DFT results

Formula, Symmetry, Theory, Remark, Energy of formation [eV per atom], lab value
N2 Ta1 V1, P3m1, DFT (LDA), doubtful: it includes the strain energy of another functional's geometry, -1.30, -
Nb1 O6 Pb2 Sn1, P4/mmm, DFT (r2SCAN), -, -1.84, -
CuAu-ordered Ga2AsSb, P-4m2, DFT (PBE), -, -0.22, -
Ti2NbVSi4, Pmmm, DFT (PBE), -, -0.42, -
tungsten mononitride, P6₃/mmc, vdW-DF-cx, doubtful: it includes the strain energy of another functional's geometry, -0.60, WN (phase not stated): formation enthalpy = -24 kJ/mol
C4 Ge1 Pb5, R3m, DFT (LDA), doubtful: it includes the strain energy of another functional's geometry, 1.35, -
ordered KCl₀.₂₅Br₀.₇₅, Cmmm, PET-MAD-S 1.6 (machine-learned potential), -, -2.08, -
Al2 C3 Hf5, R3̄m, PET-OMat-S (machine-learned potential), -, -0.80, -